First-principles data

We ran r²SCAN on CaPr2Si2 [P4/mbm] and found that its electrical resistivity due to phonon scattering at 300 K in the direction of highest conductivity, calculated with r²SCAN is 58.02 μΩ cm, its r2SCAN electrical resistivity anisotropy ratio (max/min) is 1.81, its r2SCAN electron-phonon resistivity at 77 K in the Ziman approximation is 11.07 μΩ cm, its r2SCAN relative temperature coefficient of the electron-phonon resistivity, d(ln ρ)/dT, at 300 K is 0.361 % per K, its Drude relaxation time at 300 K (r2SCAN) is 16.2 fs and its plasma energy ħω_p (r2SCAN) is 2.10 eV.